crystal & system & theory & remark & free energy rise between the two structures that determine the ωB97M-V barrier (25 °C) [kJ mol⁻¹] \\
\hline
aqueous cleavage of the Si-Si bond of SiH3-SiH3 (a cluster model of silicon) by water (helped by H3PO4) & direct mechanism with no adduct intermediate, 3 additional explicit waters, etchant concentration 1 mol/L & B3LYP-D4/C-PCM & this method missed its lab check & 158.3 \\
Y-O bond breaking by HCl(aq) in Y$_{2}$O$_{3}$ modeled as an YF$_{2}$(H$_{2}$O)-OY(OH)$_{2}$(H$_{2}$O) cluster & via initial addition of the incoming ligand to the metal, 1 M etchant as a preformed complex, 3 added explicit waters & B3LYP-D4/C-PCM & this method missed its lab check; rough, as its top isn't a saddle; the metal has fewer neighbors than in many solids, so may react far more easily than its film; the metal may hold too few waters; ωB97M-V's barriers on metals are below measured ones; forms with a further bridge, which can be much lower, were left out & 37.5 \\
oxidative attack of H$_{2}$O$_{2}$ on the In–As bond of the In(OH)$_{2}$(H$_{2}$O)–AsH$_{2}$ cluster model of InAs in water & explicit solvation by 3 extra waters, 1 molar etchant, oxidation in more than one elementary step & B3LYP-D4/C-PCM & this method missed its lab check; B3LYP-D4 and ωB97M-V disagree, so the saddle may be misplaced; the metal has fewer neighbors than in many solids, so may react far more easily than its film; the metal may hold too few waters; ωB97M-V's barriers on metals are below measured ones & 95.5 \\
aqueous oxidation of the Si-Si bond of SiH(GeH3)2-SiH3 (a cluster model of SiGe) by peracetic acid & 3 additional explicit water molecules, 1 M etchant, single-step oxidation & B3LYP-D4/C-PCM & this method missed its lab check & 109.0 \\
the aqueous cleavage of the Si-N bond of Si(NHSiH3)3-NH2 (a cluster model of silicon nitride) by water (helped by H3PO4) & 3 further explicit waters, etchant at 1 mol/L, associative path & B3LYP-D4/C-PCM & this method missed its lab check; ωB97M-V's Si-N barriers are far below those from measured etch rates & 59.4 \\
breaking of the W-O bond in a cluster model of WO$_{3}$, WO$_{2}$(OH)-OWO$_{2}$OH, on reaction with OH⁻ in the aqueous phase & extra explicit H2O: 2, etchant: 1 mol/L, reaction type: hydrolysis & B3LYP-D4/C-PCM & this method missed its lab check; the metal has fewer neighbors than in many solids, so may react far more easily than its film; the metal may hold too few waters; ωB97M-V's barriers on metals are below measured ones; forms with a further bridge, which can be much lower, were left out & 29.3 \\
acidic Si–Ge hydrolysis (cluster: Si(GeH$_{3}$)(OH)$_{2}$-GeH$_{3}$, model for: SiGe, etchant: aq. H$_{3}$O⁺) & direct mechanism with no adduct intermediate, 3 additional explicit waters, etchant concentration 1 mol/L & B3LYP-D4/C-PCM & this method missed its lab check; probably too high, as the hydronium must stay beside the bond; ωB97M-V's barriers for Ge and SiGe are far above those from measured etch rates & 133.0 \\
Si–N bond cleavage by aqueous OH⁻ in the silicon nitride cluster model Si(OH)$_{3}$-NH$_{2}$ & no further explicit waters, etchant at 1 mol/L, associative path & B3LYP-D4/C-PCM & this method missed its lab check; with so few waters the separated reactants lie too high, so the etchant seems too reactive; ωB97M-V's Si-N barriers are far below those from measured etch rates & 88.9 \\
wet-etch step in which aqueous F⁻ breaks the Ge-Sn bond of the GeSn cluster model Ge(OH)$_{3}$-SnH$_{3}$ & associative pathway, 3 additional explicit waters, etchant concentration 1 mol/L & B3LYP-D4/C-PCM & this method missed its lab check & 132.0 \\
hydrolysis of the Ga–As bond in the GaAs cluster model GaCl$_{2}$(H$_{2}$O)-AsH$_{2}$ by H2O in aqueous solution & model with 3 extra explicit waters, bond hydrolysis in pure water & B3LYP-D4/C-PCM & this method missed its lab check; the metal has fewer neighbors than in many solids, so may react far more easily than its film; the metal may hold too few waters; ωB97M-V's barriers on metals are below measured ones & 58.6 \\
aqueous cleavage of the Si-N bond of SiF3-NHSiH3 (a cluster model of silicon nitride) by NH2OH (by its O) & associative pathway, 3 additional explicit waters, etchant concentration 1 mol/L & B3LYP-D4/C-PCM & this method missed its lab check; another path, with a much lower barrier, may be taken instead; ωB97M-V's Si-N barriers are far below those from measured etch rates & 40.8 \\
aqueous cleavage of the Si-O bond of Si(OH)3-OB(OH)3⁻ (a cluster model of borosilicate glass) by HF with H3O⁺ & 3 additional explicit water molecules, 1 M preassociated etchant, associative pathway & B3LYP-D4/C-PCM & this method missed its lab check & 59.8 \\